First-principles data

With AM05, we obtain for a vanadium dopant on a hafnium site in AlFe4Hf (space group #216) (on 1 of 4 sublattice sites) (remark: doubtful) a density of electronic states g(E) within roughly 0.4 eV on either side of the Fermi level of 0.841 states/eV per atom, a spin polarization near the Fermi level of -2.92 %, a total magnetic moment per cell of 24.83 Bohr magnetons and a largest local magnetic moment (spin contribution) of 1.758 Bohr magnetons. Calculations on a (001) slab of SnIrY (space group #62) (film thickness 8.0 Å) with GGA-PBEsol (remark: doubtful) yield a density of electronic states g(E) within roughly 0.2 eV on either side of the Fermi level of 0.618 states/eV per atom. With SOGGA, we obtain for Ir3W (space group #221) a computed energy gap of 0.00 eV. With HSEsol, we obtain for In8La2SrBa5 (space group #139) a density of electronic states g(E) within roughly 0.4 eV on either side of the Fermi level of 0.528 states/eV per atom. With r2SCAN+SOC, we obtain for a (10-10) slab of Au5Ta (space group #189) (film thickness 8.5 Å) a density of electronic states g(E) within roughly 0.2 eV on either side of the Fermi level of 0.641 states/eV per atom. With r²SCAN, we obtain for As substituting for Se in Sn3SeTe2 (space group P-3m1) (1 in 4) a cell parameter a of 4.394 angstrom, a c-axis lattice parameter of 10.80 angstrom, an average nearest-neighbor distance at the 6-coordinate dopant site of 2.945 angstrom and a relative change in mean atomic volume of -1.308 %. Calculations on Sc2Y2La (space group #127) with PET-OMat-S (machine-learned potential) yield an enthalpy of formation of 0.08 eV atom⁻¹. With r²SCAN, we obtain for Mg substituting for Zn (site 1 of 3) in TiNi3Zn2 (space group P-3m1) (1 in 12) a cell parameter a of 4.103 angstrom, a c-axis lattice parameter of 10.01 angstrom, an average nearest-neighbor distance at the 8-coordinate dopant site of 2.543 angstrom and a relative change in mean atomic volume of 0.924 %. Calculations on a (11-20) slab of ZnNiBe6 (space group #166) (film thickness 3.7 Å) with PBEsol+DMFT yield a computed energy gap of 0.00 eV. Calculations on Ni substituting for Mg (site 2 of 3) in wadsleyite (Mg2SiO4) (space group Imma) (1 in 16) with HSE yield a cell parameter a of 5.701 angstrom, a b of 11.42 angstrom, a c-axis lattice parameter of 8.253 angstrom, an average nearest-neighbor distance at the 6-coordinate dopant site of 2.084 angstrom and a relative change in mean atomic volume of -0.100 %. Calculations on a neutral Al vacancy in MgGa6Al (space group P4/mmm) (32-atom cell, from the pure elements) with r²SCAN yield an E_form of -0.25 eV. Calculations on Bi_{Se} (site 5 of 5) in Pt5S3Se5Te2 (space group #156) (5% Bi doping) with rVV10 yield a density of electronic states g(E) within roughly 0.4 eV on either side of the Fermi level of 0.331 states/eV per atom. With r2SCAN+SOC, we obtain for AgPdZr (space group #129) a density of electronic states g(E) within roughly 0.4 eV on either side of the Fermi level of 0.598 states/eV per atom. Calculations on neutral V_{Pd} (site 2 of 5) in Pd14MnW (space group #123) (32-site supercell) with HSE12 yield a density of electronic states g(E) within roughly 0.4 eV on either side of the Fermi level of 0.515 states/eV per atom, a spin polarization near the Fermi level of -28.39 %, a total magnetic moment per cell of 10.23 Bohr magnetons and a largest local magnetic moment (spin contribution) of 4.509 Bohr magnetons. With r²SCAN, we obtain for a (001) slab of ZnTe (space group #59) (film thickness 8.6 Å) a ⟨dNN⟩ of 2.563 angstrom, a height difference between the highest and lowest nuclei in the film of 9.286 angstrom and a smallest interatomic separation of 2.501 angstrom. With GGA-PBEsol, we obtain for Pd2Nb (space group #71) an enthalpy of formation of -0.46 eV atom⁻¹.